{"compound": "LaPtSb", "space_group": "No. 186", "system": "neutral Sb vacancy, 24 atoms per supercell", "method": "HSE06 hybrid DFT", "density of states within about 0.4 eV of the Fermi level [states/eV per atom]": 0.209}
{"compound": "Rb2PdAgF6", "space_group": "I4/mmm", "system": "neutral F vacancy (site 1 of 2), 30-atom cell, from the pure elements", "method": "HSE06 hybrid DFT", "remark": "doubtful: it includes the strain energy of another functional's geometry", "formation energy [eV]": 1.66}
{"compound": "InAl3PAs3", "space_group": "No. 25", "system": "Pb substitutional on In, 1 of 4 replaced", "method": "r2SCAN meta-GGA", "substitution energy [eV]": 1.67}
{"compound": "L12 NbIr3", "system": "Sb substitutional on Ir, 1 of 24 replaced", "method": "HSE06 hybrid DFT", "substitution energy [eV]": 1.95}